First-principles data

HSE06 on r2SCAN geometries run on amorphous Ga-Zn oxide (Ga:Zn = 5:1), Ga atom (bonded to 4 O; 3.08 Å from the defect) at an O vacancy (charge 0; the missing O was bonded to 3 Ga; nearest metals Ga at 1.2 Å, Ga at 1.7 Å, Ga at 2.6 Å, Ga at 3.1 Å and Ga at 3.1 Å) (remark: such values missed their lab check; a learned potential made the glass; includes a lasting rearrangement of the glass) finished: ⁷¹Ga QCC (C_Q) = -13.5 MHz